Computed values

PBE gives SbFeNi2O6 [R3, No. 146] (+2% biaxial (0001) strain at constant perpendicular cell length) (remark: doubtful) a magnetic moment of 0.50 μB per atom.